Computed values

Calculations on La$_2$AgSeBr$_5$ [Pm] with DD-r2SCANH with spin-orbit coupling yield a computed electronic band gap of 4.19 eV.
Calculations on ZrNI [P2$_1$/c] with r2SCAN+rVV10 yield an exfoliation energy (E$_{exf}$) of 14.1 meV Å⁻².
Calculations on Na3LiTi2O6 [P1] with HSE06 yield a computed electronic band gap of 5.44 eV.
Calculations on HfTaB$_4$ [P6/mmm] with r2SCAN+rVV10, for the best-conducting or the mean polarisation yield a lowest plasmon energy ħω_p (highest-conductivity or averaged polarization) of 23.14 eV.
Calculations on LiMg4Au5Ge5 [I-4] with r2SCAN, for the best-conducting or the mean polarisation yield a lowest plasmon energy ħω_p (highest-conductivity or averaged polarization) of 2.54 eV.
Calculations on Sr2Zn2Br [P63/mmc] with PBEsol yield a line resistivity at 8 nm linewidth and 300 K (square cross-section) of 32.7 μΩ cm.
Calculations on Li$_3$CoF$_5$ [P3] with HSE06 yield a heat of formation of -2.86 eV atom⁻¹.
Calculations on NaPF$_6$ [P6$_3$22] with PBEsol, of the electrons alone, at long wavelengths yield an optical refractive index of 1.272 and an optical anisotropy Δn of 0.009.